First-principles data

[PBEsol on HSE06 geometries] monoclinic ZrO2 in P21/c, Cl on O's site next to Sr on Zr's site, charge -2, spin 1/2, on the O site with 3 Zr at a mean 2.09 Å, about C1 symmetry, nucleus: Zr with 6 O at 2.03 to 2.30 Å and 1 Cl at 2.49 Å, with the most spin (remark: hardly checked against measurements for such a metal; much of the isotropic part may be the PAW potential's error; the isotropic part is numerically unsure by about 3 MHz; the orbital term is left out, and may be large; the isotropic part lacks core polarization): isotropic ⁹¹Zr HFCC = 31.1 MHz